Simulation summary

Task: estimate the DFT (PBEsol) result for orthorhombic AgHf2 [Cmmm].
Answer: density of states N(E) averaged over approximately EF ± 0.4 eV 1.161 states/eV per atom and ΔE vs. I4/mmm order 217.6 meV/atom

Q: What does r2SCAN meta-GGA give for Rb2InCuCl6 [Fm-3m] (+2.4% biaxial strain in the (001) plane, other dimensions held)?
A: The average distance from each atom to its closest neighbor is 2.710 Å, the shortest Cu–neighbor distance in the first coordination shell is 2.400 Å and the maximum distance from Cu to its first-shell neighbors is 2.635 Å.

Q: What does RPBE+D3 give for trigonal Ge3Si [P3m1]?
A: The mean atomic volume is 23 Å³ per atom.

Q: What does DFT (PBE) give for hexagonal V6MgGe6 [P6/mmm]?
A: The unit-cell parameter a is 5.211 Å and the cell parameter along the c axis is 8.552 Å.